CrTa17N9 [#1]
functional: DFT (r2SCAN)
maximum on-site magnetic moment: 2.19 Bohr magnetons
magnetization: 0.00 T
absolute DOS spin polarization at EF: 0.00 %
energy of the lowest non-ferromagnetic order relative to the ferromagnetic state: -44 meV per magnetic atom